Simulation summary

When Cs/1H-WS$_2$ free-standing monolayer with two adjacent top-face S monovacancies (one Cs atom) (adsorption minimum, atom coming from beneath the sheet) is calculated with r²SCAN+rVV10 (remark: this method missed its lab check), the out-of-plane position relative to the sheet centre plane is -4.42 Å.
We ran r²SCAN molecular dynamics on one impact of a neutral 25 eV Xe atom on bare Mo(110) (incident along the normal, on a line that passes 0.87 Å from Mo at the top and 0.84 Å from Mo 2.1 Å below the top, slab at 0 K, depths below the host's highest atom, negative above it) (remark: one trajectory, not a mean) and found that its kinetic energy (KE) of the substrate atoms at a simulation time of 463.6 fs is 5.15 eV.
We ran DFT-r2SCAN on an In atom (bonded to 6 O at 2.11 to 2.63 Å) in amorphous In-Zn oxide (In:Zn = 5:1) (defect-free, quenched sample 5) (remark: such values missed their lab check, which had only other elements; a learned potential made the glass) and found that its ¹¹⁵In NMR quadrupolar coupling parameter C_Q is 104 MHz and its quadrupolar asymmetry is 0.66.
We ran LAK on r²SCAN geometries on an H atom (neighbours Ga at 1.64 Å (which has 3 O), Zn at 1.82 Å (3 O); nearest O at 2.72 and 2.81 Å) at interstitial H (charge -1; as H on metal; nearest metals Ga at 1.6 Å, Zn at 1.8 Å, Zn at 3.0 Å, Ga at 3.4 Å and Ga at 3.4 Å) in amorphous Ga-Zn oxide (Ga:Zn = 2:1) (remark: such values missed their lab check, which had only other elements; a learned potential made the glass; usually not the lowest form at this charge) and found that its ²H quadrupole coupling C_Q (eQV_zz/h) is 0.073 MHz and its quadrupolar asymmetry is 0.19.
When the hydrogen–scandium complex ($\mathrm{H_{i}}$–$\mathrm{Sc_{Al}}$) in Al1 N1 (charge 0, spin 1/2, about Cs symmetry, nucleus: Al with 4 N at 1.87 to 1.89 Å, 3.98 Å from the atom with the most spin) is calculated with PBEsol on HSE06 geometries (remark: this charge is never the stable one), the ²⁷Al C$_Q$ is 1.47 MHz and the Voronoi spin population of the atom is 0.012 electrons.
We ran r²SCAN+rVV10 on a neutral Sb atom on N's site in clean (11$\bar{2}$0) surface of AlN (1.07 nm² supercell) (remark: includes a rearrangement of the surface; its k-points omit Γ, so the gap may be too wide) and found that its highest occupied level of the slab (with Sb in the third atomic layer, relative to vacuum) is -4.85 eV, its lowest unoccupied level of the slab (with Sb in the third atomic layer, relative to vacuum) is -2.24 eV, its highest occupied level of the slab (with Sb in the fourth atomic layer, relative to vacuum) is -4.71 eV and its lowest unoccupied level of the slab (with Sb in the fourth atomic layer, relative to vacuum) is -2.07 eV.
When a C atom (bonded to 3 H and N; one of 2 alike) of intact adsorbed SiMe3(NMe2) on clean anatase TiO$_2$(101) (surface coverage 0.86 nm⁻²) is calculated with PBEsol ΔSCF on r²SCAN+rVV10 geometries (remark: not checked against measurements), the ΔBE(C 1s) vs. C bonded to 3 H and 1 N in Me3SiNMe2(g) is -0.64 eV.
When an O atom (bonded to 2 In and 2 Zn; to 3 In and 2 Zn without the defect; 2.59 Å from the defect) at interstitial H (charge -1; as H on metal; nearest metals In at 1.9 Å, In at 1.9 Å, In at 2.5 Å, In at 3.1 Å and In at 3.4 Å) in In-Zn-O in the amorphous phase (In:Zn at. ratio 2:1) is calculated with DFT-r2SCAN (remark: not checked against measurements; a learned potential made the glass; the structure isn't a minimum in HSE06; usually not the lowest form at this charge; includes a lasting rearrangement of the glass; without the cell's charged background, about 0.2 eV higher per unit of positive charge; with the core hole its sign may differ), the initial-state O 1s core-level binding energy shift relative to the O average in the defect-free film is 0.19 eV and the initial-state ΔBE(O 1s) vs. the same atom without the defect is -0.03 eV.
We ran RPBE on Mg substitutional for W at the C11b WSi$_2$ (211) twin boundary (Γ = 1/0.85 atoms/nm²) (remark: not checked against measurements) and found that its ΔW$_{sep}$ per solute atom (Rice-Wang), solute at the most stable site of either fracture surface, negative for embrittlement is -1.88 eV.
When the O-elimination step cyclo[C(O)CCHCHCHCH]* → cyclo[CCCHCHCHCH]* + O* on an Ir(100) slab is calculated with harmonic transition-state theory on rev-vdW-DF2 (remark: this method missed its lab check on barriers), the log10 of the forward rate coefficient in s⁻¹ at 200 °C is 0.1, the log10 of the forward rate coefficient in s⁻¹ at 300 °C is 2.6, the log10 of the forward rate coefficient in s⁻¹ at 400 °C is 4.3 and the log10 of the reverse rate constant in s⁻¹ at 300 °C, per site at unit coverages is -1.9.
When Ni_5/RuO$_2$(110) (clean surface) (lowest-energy isomer identified, without surface reaction) is calculated with DFT-PBEsol (remark: the same calculation in r2SCAN+rVV10 missed its lab check; includes a change of the slab's own moment; the program warned about an electronic state; the slab's magnetism may be an artefact), the E$_{detach}$ (one atom to an isolated adatom) is 1.16 eV.
When Hf$_{0.5}$Zr$_{0.5}$O$_2$:(Si,Ce) in the polar Pca2₁ phase, on 3.12% and 3.12% of cation sites respectively (zero external stress, random alloy modelled by one Hf$_{15}$Zr$_{15}$SiCeO$_{64}$ SQS) is calculated with DFT (LDA), the ⟨ε^S⟩, static relative permittivity is 23.4, the static dielectric tensor component ε$_{11}$ at fixed strain, with 1 along the long axis a is 20.6, the low-frequency dielectric constant along [010], clamped cell is 25.0 and the low-frequency dielectric constant along [001], the polar axis, at constant strain is 24.5.
When the reaction Cr(CH3)* + F* + Al(CH3)3(g) → Cr(CH3)2* + AlF(CH3)2(g) at a top Cr atom (originally bonded to 5 F) on CrF3(01-12) at its fivefold site (1.27 nm² cell) is calculated with r²SCAN+rVV10 (remark: not checked against measurements; a state may be metastable), the ΔE$_{uptake}$ of the ligand is 0.12 eV.
When gaseous Si(OMe)3(OAc) (name: (acetato)trimethoxysilane) is calculated with binary-encounter-Bethe (BEB) theory on G0W0 levels//ωB97X-D3(BJ) (remark: not checked against measurements), the ⟨σ$_{ion}$ v⟩ for Maxwellian electrons at kT_e = 2 eV is 2.9e-16 m³/s, the ⟨σ$_{ion}$ v⟩ for Maxwellian electrons at kT_e = 3 eV is 3e-15 m³/s, the ⟨σ$_{ion}$ v⟩ for Maxwellian electrons at kT_e = 5 eV is 2.4e-14 m³/s and the ⟨σ$_{ion}$ v⟩ for Maxwellian electrons at kT_e = 10 eV is 1.4e-13 m³/s.
We ran RPBE//rev-vdW-DF2 on the reaction Ru(CH2CHCHCH2)(PhEt)* → Ru(CH2CHCHCH2)* + PhEt* on Ru(10-15) precovered with 11.8 H per nm² (1.69 nm² cell, PhEt: ethylbenzene) (remark: the clean surface's value is doubtful) and found that its ΔE$_a$,app (covered − clean), with gas-phase reference states is 1.81 eV.
When an O atom (of a hydroxyl; neighbours Ga at 1.87 Å (which has 4 O), Ga at 2.22 Å (5 O); H at 0.969 Å; 0.97 Å from the defect) at interstitial H (charge +1; as a hydroxyl; nearest metals Ga at 2.4 Å, Ga at 2.7 Å, Ga at 3.1 Å, Ga at 3.3 Å and Ga at 3.3 Å) in amorphous Ga$_2$O$_3$ (smeared by 1 eV, energy axis anchored to the peak position measured for ZnO) is calculated with LAK with a full core hole on r²SCAN geometries (remark: such values missed their lab check; a learned potential made the glass), the photon energy at which the O K-edge absorption cross section first reaches 0.25 Mb is 533.02 eV, the center of mass of the O K-edge XAS spectrum between 528 and 548 eV is 539.11 eV, the energy of the 1st of 4 peaks in the oxygen K-edge X-ray absorption spectrum is 535.3 eV, the O K-edge photoabsorption peak location (no. 2 of 4) is 538.6 eV, the energy position of peak 3 of 4 in the O K-edge absorption spectrum is 540.5 eV and the photon energy of the 4th of 4 absorption maxima at the oxygen K edge is 545.6 eV.